Calculated properties

crystal & system & method & remark & result \\
\hline
a free-standing (111) film of 3 cation layers cut from monoclinic (P21/c) ZrO2 & in-plane lattice relaxed, with areas as cut, bare & one-shot HSE06 on r2SCAN+rVV10 orbitals and geometries & not checked against measurements; the k-mesh can miss a band edge & energy from the valence band maximum to the vacuum level (average of both surfaces) 7.96 eV; EA (average of both surfaces) 2.38 eV; computed bandgap energy (counting any surface states) 5.58 eV \\
freestanding (001)-oriented monoclinic HfO2 (P21/c) thin film with a thickness of 6 cation layers & clean slab & r2SCAN+rVV10 & the same calculation in HSE06 missed its lab check; the k-mesh can miss a band edge & IP (bulk VBM, average of both sides) 7.78 eV \\
a free-standing (001) film of 8 cation layers cut from polar orthorhombic (Pca21) Hf0.5Zr0.5O2 & polar axis c, Hf and Zr in alternate planes, with 2 × (O replaced by 2 F) on each face per 26 Å² cell, faces named by its polarization as cut & r2SCAN+rVV10 & not checked against measurements; the film left that phase as it relaxed, and what it became depends on the search; the k-mesh can miss a band edge & ionization energy I at the face with positive polarization charge 7.80 eV; ionization energy of the negative polar surface 7.81 eV; electron affinity χ of the positively poled surface 3.45 eV; E_vac − E_CBM at the negative polar face 3.46 eV; computed bandgap energy (counting any surface states) 4.35 eV \\